| Formula | Space group | Case | Theory | Remark | Result |
|---|---|---|---|---|---|
| chalcopyrite copper aluminium disulphide | - | Te replacing Cu (TeCu), 1 in 8 | PBEsol | doubtful | substitution energy 3.1 eV |
| TlCoB2O6 | R-3 | Mn replacing Co (MnCo), 1 in 4 | PBEsol+SOC | doubtful: the moment doesn't fit the electron count, so bands are partly filled on this k-mesh | net spin moment of the cell 10.22 μB; largest spin moment on one atom 2.757 μB; largest orbital moment on one atom, in size 0.193 μB |
| LiInMn4Rh6 | I4/mmm | - | optB88-vdW | - | density of states within about 0.4 eV of the Fermi level 0.857 states/eV per atom; spin polarisation near the Fermi level 60.76 %; largest spin moment on one atom 3.279 μB |
| AlTaSeS3 | C2/m | - | r2SCAN+D3(BJ) | - | density 5.065 g/cm³; mean distance to the nearest neighbour 2.428 Å; lattice constant a 12.18 Å; lattice constant b 6.897 Å; lattice constant c 7.239 Å; β of the conventional cell 124.3 ° |